Computed values

Compound, Space group, Case, Method, ρ₀λ product along a (constant mean free path approximation) [×10⁻¹⁶ Ω m²], ρλ along the c axis at constant λ [×10⁻¹⁶ Ω m²], "Product of bulk resistivity and electron mean free path ρ0λ (constant λ, conductivity averaged over directions) [×10⁻¹⁶ Ω m²]"
LaRu2As2, I4/mmm, r2SCAN structure, DFT-PBEsol, 22.7, 8.82, 14.9